Calculated properties

Cu(CH3N(CH3)CH2C(CH3)O)(dmap) adsorbed on Cu(111) (dmap: 1-dimethylamino-2-propoxide) was studied in rev-vdW-DF2 (remark: this method missed its lab check), where its formation energy (against Cu(s), CH4(g), H2O(g), NH3(g) and H2(g)) equals 8.63 eV. Within r²SCAN, an In atom (bonded to 6 O; 3.46 Å from the defect) at interstitial H (charge +1; as a hydroxyl; nearest metals Zn at 2.5 Å, Zn at 2.5 Å, Zn at 2.5 Å, Ga at 3.2 Å and Ga at 3.2 Å) in amorphous indium gallium zinc oxide with an atomic ratio of In:Ga:Zn = 1:2:1 (remark: not checked against measurements; a learned potential made the glass; without the cell's charged background, about 0.2 eV higher per unit of positive charge; with the core hole its sign may differ) is found to have an initial-state In 1s binding-energy shift (relative to its element's mean in the defect-free film) of -0.08 eV and an initial-state In 1s binding-energy shift (relative to the same atom without the defect) of 0.05 eV. Cl bound to the N vacancy in cubic TiN [Fm-3m] (Cl next to 6 Ti and 12 N, including the vacancy's formation, Cl taken from HCl with release of H2, removed N referred to the pure element) was studied in PBEsol on rescaled r2SCAN geometries (remark: not checked against measurements), where its solution energy (without zero-point energy) equals 5.24 eV and its solution energy (with zero-point energy from r2SCAN) equals 5.26 eV. the reaction Ru(EtCp)2* → Ru(EtCp)* + (EtCp)* on Ru(0001) precovered with 0.6 (EtCp) per nm² (1.59 nm² cell) was studied in optB88-vdW//rev-vdW-DF2 (remark: the same calculation in rev-vdW-DF2 missed its lab check on clean surfaces' barriers; any barrier to entering the layer is left out; DFT didn't follow the whole path), where its energy of the transition state relative to the gas-phase reactant equals 0.05 eV. rutile TiO2 with 1 Zr for Ti in 8 formula units ((001) film at +2% biaxial strain, space group C2, the ideal rutile cell's axes a ≤ b) was studied in DFT-LDA (remark: the same calculation in r2SCAN+rVV10 missed its lab check; functionals disagree on how polar it is; the cell is polar, so this may be a frozen ferroelectric's response; r2SCAN+rVV10 missed a lab check of how strain shifts anatase's soft mode; undoped rutile TiO2 comes out much too soft), where its soft-mode frequency along a equals 25 cm-1, its soft-mode frequency along b equals 25 cm-1, its soft-mode frequency along c equals 96 cm-1, its soft-mode share of the ionic permittivity along a equals 0.63, its soft-mode share of the ionic permittivity along b equals 0.63 and its soft-mode share of the ionic permittivity along c equals 0.40. Within ωB97M-V//ωB97X-D3(BJ), the gas-phase ligand exchange MoO2I2 + AlH3 → MoH(O)2I + AlH2I (remark: not checked against measurements) is found to have a reaction enthalpy at 298 K of -26.3 kJ/mol, a Gibbs energy of reaction at 100 °C and 1 bar of -36.2 kJ/mol, a Gibbs energy of reaction at 200 °C and 1 bar of -39.2 kJ/mol, a Gibbs energy of reaction at 300 °C and 1 bar of -42.2 kJ/mol and a Gibbs energy of reaction at 400 °C and 1 bar of -45.3 kJ/mol. Fe<sub>i</sub> in zinc-blende Si<sub>0.5</sub>Ge<sub>0.5</sub> [F-43m] (an ordered alloy, charge +1, spin 3/2, about C3v symmetry, nucleus: Si with 4 Ge at 2.40 Å, 4.58 Å from the atom with the most spin, mean of 6 alike) was studied in HSE (remark: the isotropic part lacks core polarization), where its principal ²⁹Si hyperfine value (smallest in size) equals -1.29 MHz, its principal ²⁹Si hyperfine value (middle in size) equals -1.44 MHz and its principal ²⁹Si hyperfine value (largest in size) equals -2.20 MHz. the gas-phase dissociative electron attachment e⁻ + GeMe3(OH) → GeMe3 + OH⁻ was studied in r2SCAN-D4//ωB97X-D3(BJ) (remark: not checked against measurements), where its thermochemical threshold energy at 0 K equals 2.78 eV. Within a mean-field microkinetic model on r2SCAN+rVV10//rev-vdW-DF2 (worse than guessing on published processes), thermal ALD of NiSi2 on Si-terminated NiSi2(111) from Ni(iPr-dad)2, then SiH3Cl (doses: 10 Pa for 2 s then 100 Pa for 10 s, with 5 s purges, iPr-dad: 1,4-diisopropyl-1,4-diazabutadiene) (remark: this model missed its lab check; growth from the precursor alone may be false; the model has no sink for the precursor's carbon, so any that stays limits growth; some by-products' volatility is assumed; self-limited growth, with solid C favoured) is found to have a net Ni growth per cycle (400 °C) of 0.19 atoms/nm² and a net Si growth per cycle (400 °C) of 0.37 atoms/nm². the bcc W Σ13(510)[001] symmetric tilt GB was studied in GGA-PBEsol (remark: not checked against measurements), where its work of separation equals 6.09 J/m². an isolated system of one neutral rubidium atom and one neutral cadmium atom (lowest electronic state found, relative to the separate atoms) was studied in scalar-relativistic ωB97M-V (remark: not checked against measurements), where its interaction energy (3.5 Å apart) equals 0.007 eV. The reaction AlMe2(OiPr) → AlC4H10O* + CH3* (AlMe2(OiPr) = isopropoxodimethylaluminium) on non-crystalline SiO<sub>2</sub> with 4.1 surface OH groups per square nanometer (1.45 nm² cell) was studied in r2SCAN+rVV10 (remark: not checked against measurements; one patch of a glass that a learned potential made; the slab has a lower form), where its reaction energy (from the separated reactants to the adsorbed products) equals -2.13 eV.